Within transition-state theory on HSE06-D3(BJ)//r2SCAN+rVV10, the etch step (*CH2)SiF(CH3)2 + HF(g) + H2O(g) → *CH3 + H2O(g) + SiF2(CH3)2(g) (HF breaking the last Si-C back bond, with H2O as the proton's relay) on α-cristobalite SiO2(101) surface with 4.9 single silanols/nm² (supercell cross-section 1.63 nm²) (remark: r2SCAN+rVV10 missed its lab check on barriers) is found to have a log10 of the rate constant in s⁻¹ for reaction from the adsorbed state at 25 °C of -21.9, a log10 of the rate constant in s⁻¹ for reaction from the adsorbed state at 250 °C of -7.3 and a log10 of the rate constant in s⁻¹ for reaction from the adsorbed state at 600 °C of 0.5.